With r2SCAN+rVV10, we obtain for an O vacancy near the interface of Al2O3 on Al0.25Ga0.75N(0001) (4.8 Å into the amorphous Al2O3 from interface 1, the Ga face, (0001), of Al0.25Ga0.75N against Al2O3, total charge 0, reaction: the O vacancy + H2 → 2 H on its cations) (remark: one path at one site in one model; not checked against measurements) a forward barrier height of 0.72 eV.
With r2SCAN+rVV10, we obtain for an O vacancy near the interface of monoclinic HfO2(001) on amorphous SiO2 (2.2 Å into the amorphous SiO2 from interface 1, total charge 0, reaction: among the atoms of Si-Si + HCl, a step that breaks Si-Si and Cl-H and forms Hf-Cl, Hf-O, Si-Cl, Si-O and Si-H) (remark: one path at one site in one model; a more direct path may be much lower; HSE06 and r2SCAN have different tops; not checked against measurements) a forward barrier height of 1.32 eV and a backward barrier of 3.53 eV.
Calculations on a Si dangling bond (backed by three Si, a centre of the Pb family) near the interface of SiO<sub>2</sub>/Si(001) interface (model 3) (0.9 Å into the Si from interface 1, total charge 0, reaction: Si-H + NH3 → Si-NH2 + H2) with RPBE (remark: one path at one site in one model; not checked against measurements) yield a forward barrier height of 1.20 eV, a backward barrier of 0.99 eV and an E<sub>FS</sub> − E<sub>IS</sub> of 0.21 eV.
With r2SCAN+rVV10, we obtain for a regular aluminum–oxygen bond near the interface of amorphous Al<sub>2</sub>O<sub>3</sub> on monolayer WSe<sub>2</sub> (1.8 Å into the amorphous Al2O3 from interface 1, total charge 0, reaction: among the atoms of Al-O + H2, a step that breaks Al-O and H-H and forms Al-H, Al-O and O-H) (remark: one path at one site in one model; a more direct path may be much lower; not checked against measurements) a forward barrier height of 1.39 eV and a backward barrier of 0.90 eV.
With HSE06, we obtain for a regular Al-O bond adjacent to the Al<sub>2</sub>O<sub>3</sub>/4H-SiC(0001) interface (1.3 Å into the amorphous Al2O3 from interface 1, the Si face, (0001), of 4H-SiC against Al2O3, total charge 0, reaction: Al-O + H2 → Al-H + H-O) (remark: one path at one site in one model; the bonds that change differ from those named; not checked against measurements) a forward barrier height of 1.24 eV, a backward barrier of 0.43 eV and an E<sub>FS</sub> − E<sub>IS</sub> of 0.82 eV.
With r2SCAN+rVV10, we obtain for near-interface V_O, SiO<sub>2</sub> on the polar faces of GaN (3.0 Å into the amorphous SiO2 from interface 1, the Ga face, (0001), of GaN against SiO2, total charge 0, reaction: among the atoms of Si-Si + a free H atom, a step that breaks Ga-O and forms Si-H) (remark: one path at one site in one model; a more direct path may be much lower; the start was held apart, and is no minimum; a doubtful saddle; no saddle lies above both ends; not checked against measurements) a forward barrier height of 0.00 eV.
With r2SCAN+rVV10, we obtain for a normal Si-N bond close to the Si(001)/Si<sub>3</sub>N<sub>4</sub> interface (1.7 Å into the amorphous Si3N4 from interface 2, total charge 0, reaction: among the atoms of Si-N + H2, a step that breaks H-H and forms Si-H and N-H) (remark: one path at one site in one model; a more direct path may be much lower; not checked against measurements) a forward barrier height of 2.45 eV and a backward barrier of 1.16 eV.
Calculations on a regular Hf–O bond near the interface of orthorhombic-phase Hf<sub>0.5</sub>Zr<sub>0.5</sub>O<sub>2</sub>(100) on amorphous SiO<sub>2</sub> (0.2 Å into the orthorhombic Hf0.5Zr0.5O2 from interface 1, total charge 0, reaction: among the atoms of Hf-O + HF, a step that breaks Zr-O, Hf-O, Hf-O, Hf-O, Si-O and F-H and forms Zr-O, Hf-O, Hf-O, Si-F and O-H) with RPBE (remark: one path at one site in one model; a more direct path may be much lower; an end point may not be fully relaxed; not checked against measurements) yield a forward barrier height of 1.36 eV.
Calculations on Al<sub>2</sub>SiO<sub>5</sub>/GaN(0001) interface with a nearby oxygen vacancy (3.0 Å into the amorphous Al2SiO5 from interface 1, the Ga face, (0001), of GaN against Al2SiO5, total charge 0, reaction: the O vacancy + H2 → 2 H on its cations) with RPBE (remark: one path at one site in one model; may include a change elsewhere in the stack; not checked against measurements) yield a forward barrier height of 0.93 eV, a backward barrier of 1.30 eV and an E<sub>FS</sub> − E<sub>IS</sub> of -0.37 eV.
With r2SCAN+rVV10, we obtain for a regular Si-O bond adjacent to the SiO<sub>2</sub>/4H-SiC(11-20) interface (0.2 Å into the 4H-SiC from interface 1, total charge 0, reaction: Si-O + H2O → Si-OH + H-O) (remark: one path at one site in one model; may include a change elsewhere in the stack; not checked against measurements) a forward barrier height of 3.47 eV.
Calculations on an unsaturated bond on a Ga atom bonded to three As atoms, close to the interface of Al<sub>2</sub>O<sub>3</sub> on In<sub>0.5</sub>Ga<sub>0.5</sub>As(110) (0.8 Å into the In0.5Ga0.5As from interface 2, the lower (110) face of In0.5Ga0.5As against Al2O3, total charge 0, reaction: Ga-H → bare Ga + H in a nearby bond) with RPBE (remark: one path at one site in one model; the bonds that change differ from those named; not checked against measurements) yield a forward barrier height of 1.36 eV.
With RPBE, we obtain for a regular Si-O bond near the interface of SiO2 on relaxed Si0.25Ge0.75(001) (0.4 Å into the Si0.25Ge0.75 from interface 1, total charge 0, reaction: Si-O + H2 → Si-H + H-O) (remark: one path at one site in one model; not checked against measurements) a forward barrier height of 2.02 eV.
Calculations on a V_O defect in the vicinity of the interface between HfO<sub>2</sub>/SiO<sub>2</sub> and Si<sub>0.75</sub>Ge<sub>0.25</sub>(001) coherently strained to Si (1.2 Å into the amorphous SiO2 from interface 1, the upper (001) face of Si0.75Ge0.25 against SiO2, total charge 0, reaction: Si-Si + H2O → Si-OH + H-Si) with HISS (remark: one path at one site in one model; may include a change elsewhere in the stack; not checked against measurements) yield a forward barrier height of 0.48 eV, a backward barrier of 2.98 eV and an E<sub>FS</sub> − E<sub>IS</sub> of -2.51 eV.
With HISS, we obtain for regular Hf–O bond, near-interface, HfSiO<sub>4</sub> on Si(001) (1.4 Å into the amorphous HfSiO4 from interface 1, the upper (001) face of Si against HfSiO4, total charge 0, reaction: Hf-O + H2 → Hf-H + H-O) (remark: one path at one site in one model; not checked against measurements) a forward barrier height of 2.47 eV, a backward barrier of 0.20 eV and an E<sub>FS</sub> − E<sub>IS</sub> of 2.27 eV.
Calculations on an O dangling bond (backed by one Si) near the interface of amorphous SiO2 on monolayer MoS2 (1.6 Å into the amorphous SiO2 from interface 1, total charge 0, reaction: O-H + H′2 → O-H′ + HH′) with HSE06+D3(BJ) (remark: one path at one site in one model; this method missed its lab check) yield a forward barrier height of 2.10 eV, a backward barrier of 2.10 eV and an E<sub>FS</sub> − E<sub>IS</sub> of 0.00 eV.
With r2SCAN+rVV10, we obtain for a non-defective Al–O bond near the interface of amorphous Al<sub>2</sub>O<sub>3</sub> on the SnO(001) surface (0.4 Å into the amorphous Al2O3 from interface 1, total charge 0, reaction: Al-O + H2 → Al-H + H-O) (remark: one path at one site in one model; an end point may not be fully relaxed; may include a change elsewhere in the stack; not checked against measurements) a forward barrier height of 0.31 eV.
With HISS, we obtain for a normal Si-O bond close to the Si(001)/HfO<sub>2</sub> interface (0.4 Å into the Si from interface 1, the upper (001) face of Si against HfO2, total charge 0, reaction: Si-O + H2O → Si-OH + H-O) (remark: one path at one site in one model; the bonds that change differ from those named; not checked against measurements) a forward barrier height of 1.59 eV, a backward barrier of 0.86 eV and an E<sub>FS</sub> − E<sub>IS</sub> of 0.73 eV.
Calculations on a vacant N site close to the coherent, pseudomorphic Al<sub>0.25</sub>Ga<sub>0.75</sub>N/GaN(0001) interface (4.2 Å into the GaN from interface 1, the Ga face, (0001), of GaN against Al0.25Ga0.75N, total charge +2, reaction: H in the N vacancy → the vacancy + H on a nearby anion) with r2SCAN (remark: one path at one site in one model; not checked against measurements) yield a forward barrier height of 2.31 eV.
With r2SCAN+rVV10, we obtain for N_2O≡Si dangling bond near the Si(001)/Si<sub>2</sub>N<sub>2</sub>O interface (3.4 Å into the amorphous Si2N2O from interface 2, total charge 0, reaction: Si• + HF → Si-F + H) (remark: one path at one site in one model; the released atom ends up bonded, not free; an end point may not be fully relaxed; the climb out of an intermediate well exceeds this barrier; more than one step, with one saddle converged; the reactants have a lower arrangement; not checked against measurements) a forward barrier height of 0.93 eV.
With r2SCAN+rVV10, we obtain for a Si dangling bond back-bonded to three N atoms near the interface of Si<sub>3</sub>N<sub>4</sub> on the polar faces of Al<sub>0.25</sub>Ga<sub>0.75</sub>N (1.0 Å into the amorphous Si3N4 from interface 2, the N face, (000-1), of Al0.25Ga0.75N against Si3N4, total charge 0, reaction: Si-H + H2O → Si-OH + H2) (remark: one path at one site in one model; not checked against measurements) a forward barrier height of 1.72 eV, a backward barrier of 1.44 eV and an E<sub>FS</sub> − E<sub>IS</sub> of 0.28 eV.
With HSE06, we obtain for an N DB with three Ga back bonds near the SiO<sub>2</sub>/Al<sub>0.25</sub>Ga<sub>0.75</sub>N interfaces on the polar faces (0.9 Å into the Al0.25Ga0.75N from interface 2, the N face, (000-1), of Al0.25Ga0.75N against SiO2, total charge 0, reaction: N-H + H′2 → N-H′ + HH′) (remark: one path at one site in one model; not checked against measurements) a forward barrier height of 2.52 eV, a backward barrier of 2.52 eV and an E<sub>FS</sub> − E<sub>IS</sub> of 0.00 eV.
With r2SCAN+rVV10, we obtain for an unsaturated bond on a Ga atom bonded to three N atoms, close to the interface of HfO<sub>2</sub> on GaN(0001) (0.7 Å into the GaN from interface 1, the Ga face, (0001), of GaN against HfO2, total charge 0, reaction: Ga• + HF → Ga-F + H) (remark: one path at one site in one model; the released atom ends up bonded, not free; not checked against measurements) a forward barrier height of 0.75 eV.
Calculations on a threefold-coordinated Ge atom with one dangling bond and three Ge neighbours, near the interface between HfO<sub>2</sub> and Ge(001) (0.7 Å into the Ge from interface 2, the lower (001) face of Ge against HfO2, total charge 0, reaction: Ge-H + HF → Ge-F + H2) with RPBE (remark: one path at one site in one model; an end point may not be fully relaxed; more than one step, with one saddle converged; the path dips below its start; HSE06 and r2SCAN have different tops; not checked against measurements) yield a forward barrier height of 1.51 eV.
With LC-ωPBE, we obtain for a Ga DB (As_2O back-bonded) near Al<sub>2</sub>O<sub>3</sub>/GaAs(001) with Ga termination (0.8 Å into the GaAs from interface 1, the upper cation-terminated (001) face of GaAs against Al2O3, total charge 0, reaction: among the atoms of Ga• + HF, a step that breaks As-Ga, Al-O and F-H and forms Al-F) (remark: one path at one site in one model; a more direct path may be much lower; an end point may not be fully relaxed; not checked against measurements) a forward barrier height of 0.11 eV and a backward barrier of 1.30 eV.